First-principles data

At the r²SCAN level, an O vacancy with 2 N in place of 2 O beside it near the interface of orthorhombic HfO2(100) on amorphous SiO2 (offset 0.7 Å from interface no. 1 toward the interior of the orthorhombic HfO2) (remark: one site in one model; a metastable level in HSE06; the defect moves or rebonds away from this site; includes a wider rearrangement of the stack; the same calculation in HSE06 missed its lab check) shows a defect charge transition energy (0/-1) above the valence band edge of orthorhombic HfO2 of 4.73 eV and a defect charge transition energy (-1/-2) above the valence band edge of orthorhombic HfO2 of 4.38 eV.